Simulation summary

Within DFT-HSE06, an O vacancy with added N near the interface of amorphous SiO2 on amorphous InGaZnO4 (0.8 Å into the amorphous InGaZnO4 from interface 1) (remark: one site in one model) is found to have a total spin moment in charge state +1 of 0.00 μ_B, a d(N–O), shortest bond of the N atom, q = +1 of 1.515 Å and an intrinsic atomic orbital charge, N atom, q = +1 of -0.60 e.
Within PBE0-D3(BJ)/SMD//B3LYP-D4 with no outer waters, the aqueous equilibrium [MoF4(H2O)2]⁻ + F⁻ ⇌ [MoF5(H2O)]²⁻ + H2O (remark: the same calculation in ωB97M-V/SMD missed its lab check; the method's mean absolute error on like measurements is 8.8 log units) is found to have a log K for binding at 25 °C of 10.5.
Br2/H/Si0.5Ge0.5(100)-(2×1) with 1 ML H, i.e. one H per surface dimer atom (adsorbed without dissociation, 0.82/nm²) was studied in RPBE-D3//r2SCAN+rVV10 (remark: not checked against measurements; one random arrangement of the alloy; at best metastable, as a reacted form is lower in r2SCAN+rVV10), where its adsorption energy, negative when adsorption is favourable equals -0.41 eV.
amorphous indium gallium zinc oxide (In:Ga:Zn = 4:2:3 in atomic ratio) with interstitial hydrogen (average of 5 sites, each surrounded by 1 In + 1 Zn) was studied in DFT-HSE06 (remark: a learned potential made the glass; probably too shallow; leaves out levels buried in the valence band), where its E_KS − E_CBM for the occupied H level, q = -1 equals -1.77 eV.
NiAs-type PtBi (r2SCAN-relaxed structure) was studied in HSE06 + Boltzmann transport with a constant mean free path (remark: the same calculation in r2SCAN missed its lab check), where its 295 K ordinary Hall coeff. (low field, B along a, − for electrons, + for holes) equals -1.22 ×10⁻¹⁰ m³/C, its initial slope dρ_H/dB of the ordinary Hall resistivity at 295 K for B ∥ c (negative if electron-like) equals -1.39 ×10⁻¹⁰ m³/C and its orientation-averaged normal Hall coefficient at 295 K (low field, negative for n-type conduction) equals -1.28 ×10⁻¹⁰ m³/C.
Within PW6B95-D3(BJ)//ωB97X-D3(BJ), the reactant complex of the gas-phase ligand exchange PtF6 + AlCl3 → PtClF5 + AlCl2F (triplet) (remark: not checked against measurements; strong spin-orbit coupling is left out) is found to have an enthalpy at 298 K with respect to the infinitely separated reactants of -275.1 kJ/mol.
Within LAK on r2SCAN geometries, a Ga atom (neighbours O at 1.80, 1.83 and 1.87 Å; nearest metal Zn at 2.75 Å; 1.88 Å from the defect) with the most spin in its sphere at an O vacancy (charge +1; the missing O was bonded to 1 In, 1 Ga and 2 Zn; nearest metals Zn at 1.8 Å, Ga at 1.9 Å, In at 2.2 Å, Zn at 2.4 Å and In at 3.4 Å) in a-InGaZnO (In:Ga:Zn = 1:1:2) (remark: a learned potential made the glass; it may ionize in a larger cell; this form is never the stable one in HSE06) is found to have a spin-up minus spin-down s-electron count in the atomic PAW sphere of 0.051 electrons, a p spin population ρ_p inside the atom's PAW sphere of 0.074 electrons and a d-orbital spin population in the atom's PAW sphere of 0.013 electrons.
Within RPBE//rev-vdW-DF2, Al(CH3)2Cl2 adsorbed on Al/Sc-terminated Al3Sc(111) (remark: the same calculation in rev-vdW-DF2 missed its lab check; some starts fell apart, so it may be short-lived) is found to have an energy of formation from Al(s), CH4(g), HCl(g) and H2(g) of -1.40 eV.